formula & space group & system & method & remark & surface formation energy [J/m^2] & experiment \\
\hline
stishovite (SiO2) & P42/mnm & (001) surface, 6.7 Å film & GGA-PBEsol & doubtful: it includes the strain energy of another functional's geometry & 3.15 & SiO2 (amorphous): mean surface energy 0.26 J/m² (296 K, total surface energy, anhydrous, heat of solution) \\
SnGeO4 & Cmmm & (100) surface, 9.7 Å film & WC & - & 1.24 & - \\
InGaAlP3(0 1 0) surface & Cm, #8 & thickness t = 7.9 Å & LDA & doubtful: it includes the strain energy of another functional's geometry & 0.92 & - \\
NbWO4(1 0 0) surface & Cmmm, #65 & thickness t = 10.5 Å & GGA-PBEsol & - & 1.65 & - \\